formula	symmetry	case	experimental value	theory	remark	result
C6HfMoTa2W2	Pm, #6	-	-	LDA (VWN)	doubtful: it includes the strain energy of another functional's geometry	mixing energy relative to HfTa2Mo3C6 and HfTa2W3C6 in the Pm structure 0.324 meV atom⁻¹
WC-type CMo (11-20)	-	8.7 Å slab	CMo (phase not stated): work function = 3.8 eV	PBEsol	-	electron work function 4.34 eV